Task: estimate the r²SCAN+rVV10 on a learned potential's paths result for tellurium vacancy diffusion in alpha-Bi2Te3 (ion charge: -2, path: the easiest).
Answer: migration barrier 1.14 eV

Q: What does RPA+ on HSE06's orbitals give for H_i diffusion in GaAs (zinc-blende, charge state -1)?
A: The migration energy Em for 3D transport is 0.99 eV.

Task: estimate the CCSD(T) embedded in RPA+ result for C migration by the interstitial mechanism in BN (hexagonal, charge -2) (remark: this method missed its lab check).
Answer: energy barrier for diffusion within the (0 0 1) plane 0.94 eV

Q: What does r²SCAN give for Ar migration by the interstitial mechanism in Al2O3 in R-3c (corundum, charge 0) (remark: The lowest form's or the saddle's largest moves, in the smaller cell and then in HSE06, add up to over 0.8 Å, so HSE06's value is less sure)?
A: The migration energy barrier Em parallel to the (0 0 1) plane is 1.22 eV and the upper limit on E_mig for 3D diffusion is 2.59 eV.

Task: estimate the r²SCAN+U+rVV10 on a learned potential's paths result for nickel vacancy diffusion in CdCl2-type NiCl2 (ion charge: 2, path: the easiest).
Answer: migration barrier 0.98 eV

Task: estimate the r²SCAN result for Hf_i diffusion in YOF in No. 166 (rhombohedral, charge state +2, unpaired electrons: 2) (remark: If the spin changes on the way, to 0 unpaired electrons, the barrier in r2SCAN could be as low as 3.91 eV).
Answer: migration energy barrier Em parallel to the (0 0 1) plane 4.03 eV and upper limit on E_mig for 3D diffusion 4.58 eV

Task: estimate the HSE06 result for Ca_i diffusion in SiC (3C, charge state +2) (remark: this method missed its lab check).
Answer: migration energy Em for 3D transport 1.46 eV

Task: estimate the RPA+ on HSE06's orbitals result for F migration by the interstitial mechanism in HfSiO4 (zircon-type, charge +1) (remark: this method missed its lab check).
Answer: Em along [1 0 0] 1.95 eV